{"compound": "amorphous Al2O3 on amorphous In3GaZn2O8", "system": "O vacancy (charge 0; 1.1 Å into the amorphous In3GaZn2O8 from the interface; nearest its centre are Ga at 1.8 Å, In at 1.9 Å and O at 2.7 Å) in a stack", "method": "PBEsol on HSE06 geometries", "remark": "atoms' shifts narrowly missed their lab check; one small model of the interface; includes a wider rearrangement of the stack; atoms move off their sites", "initial-state Ga 2p binding-energy shift caused by the defect (one atom 3.4 Å from the defect's centre) [eV]": -0.30, "initial-state O 1s binding-energy shift caused by the defect (one atom 3.4 Å from the defect's centre) [eV]": -0.04, "initial-state Al 2p binding-energy shift caused by the defect (one atom 3.4 Å from the defect's centre) [eV]": -0.02, "initial-state Al 2p binding-energy shift caused by the defect (one atom 3.6 Å from the defect's centre) [eV]": 0.14, "initial-state O 1s binding-energy shift caused by the defect (one atom 3.6 Å from the defect's centre) [eV]": 0.04, "initial-state Zn 2p binding-energy shift caused by the defect (one atom 4.5 Å from the defect's centre) [eV]": 0.04}
{"compound": "Al0.25Ga0.75N with SiO2 films on its polar faces", "system": "Ga dangling bond (backed by three N) with added F (charge 0; at the interface at the metal face (0001) of Al0.25Ga0.75N; nearest its centre are F at 1.6 Å, Ga at 1.6 Å and O at 1.8 Å) in a stack", "method": "PBEsol on HSE06 geometries", "remark": "atoms' shifts narrowly missed their lab check; one small model of the interface; the passivant doesn't stay bonded at the defect; the defect has rebonded away from its first site", "initial-state Ga 2p binding-energy shift caused by the defect (one atom 2.9 Å from the defect's centre) [eV]": -0.11, "initial-state N 1s binding-energy shift caused by the defect (one atom 2.9 Å from the defect's centre) [eV]": -0.47, "initial-state N 1s binding-energy shift caused by the defect (one atom 3.4 Å from the defect's centre) [eV]": 0.26, "initial-state O 1s binding-energy shift caused by the defect (one atom 3.5 Å from the defect's centre) [eV]": -0.09, "initial-state Ga 2p binding-energy shift caused by the defect (one atom 3.6 Å from the defect's centre) [eV]": -0.21, "initial-state N 1s binding-energy shift caused by the defect (one atom 3.6 Å from the defect's centre) [eV]": -0.36}
{"compound": "Al2O3/Al0.25Ga0.75N(0001)", "system": "N dangling bond (backed by three Ga) with S in place of the N (charge 0; 0.5 Å into the Al0.25Ga0.75N from the interface at the N face (000-1) of Al0.25Ga0.75N; nearest its centre are S at 0.0 Å, Ga at 2.3 Å and Ga at 2.3 Å) in a stack", "method": "PBEsol on HSE06 geometries", "remark": "atoms' shifts narrowly missed their lab check; one small model of the interface; the glass has partly ordered", "initial-state Ga 2p binding-energy shift caused by the defect (mean over 3 atoms 2.3 Å from the defect's centre) [eV]": 0.22, "initial-state O 1s binding-energy shift caused by the defect (one atom 3.1 Å from the defect's centre) [eV]": -0.15, "initial-state O 1s binding-energy shift caused by the defect (mean over 2 atoms 3.2 Å from the defect's centre) [eV]": -0.12, "initial-state N 1s binding-energy shift caused by the defect (one atom 3.2 Å from the defect's centre) [eV]": -0.01, "initial-state N 1s binding-energy shift caused by the defect (mean over 5 atoms 3.3 Å from the defect's centre) [eV]": 0.00, "initial-state Al 2p binding-energy shift caused by the defect (mean over 2 atoms 3.5 Å from the defect's centre) [eV]": -0.01}